First-principles data

Au2 Ca1 Li2 Y1 (space group Cm, no. 8) was studied in PET-MAD-S 1.6 (machine-learned potential), where its volume equals 21.2 Å³/atom.
Within AFQMC, KHCl2 (space group I4/mcm) is found to have a cohesive energy of 2.923 eV/atom.
ordered PbS₀.₅Se₀.₂₅Te₀.₂₅ (space group I-4m2, no. 119) (at 1.5 GPa) was studied in HSE06 hybrid DFT, where its volume equals 28.6 Å³/atom.
Li1 O1 Rb1 (space group P4/nmm, no. 129) was studied in AK13, where its mean clamped-ion dielectric constant equals 2.678 and its long-wavelength index of refraction (isotropic average) equals 1.636.
LaZr2Ir2 (space group I4/mmm) (at 1 GPa) was studied in PET-MAD-S 1.6 (machine-learned potential) (remark: without LO-TO splitting), where its maximum zone-center phonon frequency (no LO-TO splitting) equals 224 cm⁻¹.
MgCd2Zn3Se6 (space group P3m1) was studied in GGA-PBEsol, where its CBM effective mass equals 0.09 mₑ.
N1 O2 Sr1 Ta1 (space group P4mm, no. 99) (in the BaTaNO₂ lattice) was studied in GGA-PBEsol (remark: doubtful: two programs disagree under PBEsol), where its calculated VBM–CBM gap equals 1.06 eV. Measurements on unstrained N1 O2 Sr1 Ta1 (perovskite, I4/mcm) find an optical gap of 2.1 eV (powder, from absorption onset wavelength, diffuse reflectance).
Within r2SCAN+D3(BJ), F1 Ir1 S1 (space group P3m1, no. 156) (remark: doubtful) is found to have a CBM effective mass of 1.28 mₑ.
Within PET-OMat-S (machine-learned potential), YLu2Cd3 (space group P-3m1) is found to have a GH of 29.02 GPa, a Young's modulus (Voigt–Reuss–Hill average) of 74.61 GPa, a highest Gamma-point phonon wavenumber of the calculated cell of 136.1 cm⁻¹, a ΔH_mix relative to YCd (Pm-3m) and LuCd (Pm-3m) of 0.835 meV per atom, a Hill-averaged Poisson ratio of 0.286 and a polycrystalline P-wave velocity of 3.375 km s⁻¹.
Within GGA-PBEsol, Lu1 O4 Ta1 (space group I-4m2, no. 119) is found to have a mh* (harmonic average over directions) of 2.558 mₑ.
Cd1 O4 Pb1 Zn1 (space group Imma, no. 74) was studied in r2SCAN meta-GGA (remark: without LO-TO splitting), where its maximum zone-center phonon frequency (no LO-TO splitting) equals 554 cm⁻¹.
CuCd2GaTe4 (space group I-4) was studied in PET-MAD-S 1.6 (machine-learned potential), where its lowest optical phonon frequency at Γ (imaginary shown as negative) equals 44.22 cm⁻¹.
Within PET-OMat-S+D3(BJ) (machine-learned potential), Ge1 Si2 Sn3 (space group Imm2, no. 44) is found to have a volume of 27.5 Å³/atom.
Within GGA-PBEsol, Hf1 O8 P2 Sr1 (space group P-3m1, no. 164) is found to have a K0 of 76 GPa.
Ag2 Li1 S4 Sb1 (space group I-4, no. 82) (uniaxial ε_[110] = +1%, ε⊥ = 0) was studied in HSE06 hybrid DFT, where its lowest optical phonon frequency at Γ (imaginary shown as negative) equals 34.96 cm⁻¹.
Within MACE-MPA-0 (machine-learned potential), VPd (space group P4/mmm) is found to have a lowest optical phonon frequency at Γ (imaginary shown as negative) of 127.1 cm⁻¹.
Ga1 La1 Se2 (space group P2₁, no. 4) (under biaxial strain of +3% in the (001) plane) was studied in HSE06 hybrid DFT, where its first-shell Ga bond distance (max.) equals 3.453 angstrom and its out-of-plane strain normal to (001) equals -1.345 %.
Au1 Ca3 N1 (space group Pm-3m, no. 221) was studied in SOGGA (remark: without LO-TO splitting), where its maximum zone-center phonon frequency (no LO-TO splitting) equals 331 cm⁻¹.
S4 Te1 Tl2 (space group I4/m, no. 87) was studied in GGA-PBEsol, where its CBM effective mass equals 0.32 mₑ.
Within GGA-PBEsol, Mg2 O3 Zn1 (space group P3m1, no. 156) (at 6 GPa) (remark: without LO-TO splitting) is found to have a maximum zone-center phonon frequency (no LO-TO splitting) of 657 cm⁻¹.
Within r2SCAN+D4, Cd1 Lu1 N1 O1 (space group Pmma, no. 51) (in the MgLuNO lattice) is found to have a lowest optical phonon frequency at Γ (imaginary shown as negative) of 22.20 cm⁻¹.
Within r2SCAN meta-GGA, Ba2 Ca1 Te3 (space group P-3m1, no. 164) is found to have a CBM effective mass of 0.38 mₑ.
Within PET-OMAD-S (machine-learned potential), ordered Cd₀.₇₅Mg₀.₂₅Te (space group P-4m2, no. 115) is found to have a second-order elastic constant C44 of 17.26 GPa, a Hill-averaged Poisson ratio of 0.357, a polycrystalline P-wave velocity of 3.221 km s⁻¹, a polycrystalline transverse sound velocity of 1.519 km s⁻¹ and a Debye temperature (elastic) of 157.1 K.
Within r2SCAN meta-GGA, Li3 Se2 Te2 V1 (space group Cmm2, no. 35) is found to have a lowest optical phonon frequency at Γ (imaginary shown as negative) of 34.38 cm⁻¹.
Within SevenNet-l3i5+D3(BJ) (machine-learned potential), CsRbP2F8 (space group C2) is found to have a K0 of 16 GPa.
Within GGA-PBEsol, La2Al3C (space group Imm2) (remark: without LO-TO splitting) is found to have a maximum zone-center phonon frequency (no LO-TO splitting) of 589 cm⁻¹.
Within DFT-LDA, CaMgYWO6 (space group Cm) (remark: doubtful: it includes the strain energy of another functional's geometry) is found to have a formation energy per atom of -3.06 eV/atom.
In2Te2BrI (space group Cm) was studied in r2SCAN+D3(BJ), where its CBM effective mass equals 0.47 mₑ.
Within GGA-PBEsol, Cs1 F6 Fe1 (space group R-3m, no. 166) (remark: doubtful) is found to have a CBM effective mass of 5.57 mₑ.
Within HSE06 hybrid DFT, C1 N2 Ta3 V3 (space group P3m1, no. 156) is found to have a calculated VBM–CBM gap of 0.00 eV.
Within r2SCAN meta-GGA, ScZrZn2 (space group Fm-3m) is found to have a mass per unit volume of 6.033 g/cm3, a ⟨dNN⟩ of 2.879 angstrom, a cell length a of 6.649 angstrom and a ⟨dNN⟩ (Sc site, 8-fold coordination) of 2.879 angstrom.
Bi1 Br6 Li2 Na1 (space group R-3, no. 148) (under biaxial strain of +2.25% in the (0001) plane) was studied in r2SCAN meta-GGA, where its volume equals 30.0 Å³/atom.